{"formula": "strontium chloride", "sg": "Pnnm", "xc": "PBEsol", "average nearest-neighbor distance [Å]": 2.872, "a-axis length [Å]": 6.629, "c [Å]": 4.442, "mean distance between the strontium site and the 6 closest atoms [Å]": 2.876}
{"formula": "TaNbMoP3", "sg": "Amm2", "case": "+2% [100] uniaxial strain, lateral dimensions fixed", "xc": "r2SCAN", "average nearest-neighbor distance [Å]": 2.513, "min. Nb–1NN distance [Å]": 2.544, "maximum distance from Nb to its first-shell neighbors [Å]": 2.556}
{"formula": "PbZnSSe", "sg": "P3m1", "case": "+3% uniaxial strain along [0001], other dimensions held", "xc": "rev-vdW-DF2", "average nearest-neighbor distance [Å]": 2.591, "min. Se–1NN distance [Å]": 2.831, "maximum distance from Se to its first-shell neighbors [Å]": 3.273}
{"formula": "HfTi2TaO8", "sg": "Pmmm", "case": "keeping the HfTi2VO8 lattice", "xc": "PBE", "average nearest-neighbor distance [Å]": 1.983, "mean distance between the tantalum site and the 6 closest atoms [Å]": 1.996}